Calculated properties

Pt5ZnSi (P4/mmm) by LDA -> lowest optical phonon at the zone centre (negative if imaginary) 62.03 cm⁻¹
Pt2Ni2SiGe3 (Pm), -3% biaxial strain in the (001) plane by PBEsol -> longest distance from Ge to its first shell of neighbours 2.693 Å, strain normal to the (001) plane 3.709 %
α-LiH2N (I-4), -4.5% biaxial strain in the (110) plane by r²SCAN+D4 -> lowest optical phonon at the zone centre (negative if imaginary) 70.81 cm⁻¹, mean electronic relative permittivity 2.675, long-wavelength refractive index (mean over directions) 1.635
monoclinic ordered GeSe0.5Te0.5 (Cm), Cm order with 56% unlike pairs by HSE06@PBE -> calculated band gap 0.63 eV
SnAs2Se4 (I-4m2) by r2SCAN -> volume 24.4 Å³ per atom
tetragonal Mn2FeZnC (P4/mmm) by MACE-MPA-0 (machine-learned potential) -> volume 11.5 Å³ per atom
cubic MgSc (Pm-3m) by rev-vdW-DF2 (remark: without LO-TO splitting) -> top optical phonon 262 cm⁻¹
rhombohedral Co3Cu4 (R-3m) by PET-OMat-S (machine-learned potential) -> energy of formation 0.12 eV per atom
hexagonal WVS4 (P-6m2), +1% uniaxial strain along [1-100], other dimensions held by PBE+D3(BJ) -> density of states within about 0.2 eV of the Fermi level 0.301 states/eV per atom, spin polarisation near the Fermi level -40.48 %, largest spin moment on one atom 0.709 μB, energy relative to the unstrained cell 1.031 meV/atom, uniaxial stress, positive in tension 2.139 GPa
rhombohedral ordered InP0.5As0.5 (R3m), +3% uniaxial strain along [11-20] by GFN1-xTB (tight binding) -> energy relative to the unstrained cell 4.051 meV/atom, uniaxial stress, positive in tension 1.600 GPa
tetragonal YGaN2 (P-4m2) by RPBE -> calculated band gap 0.48 eV
trigonal ordered Si1.5Ge0.5C (P3m1) by LDA -> energy of formation 0.05 eV per atom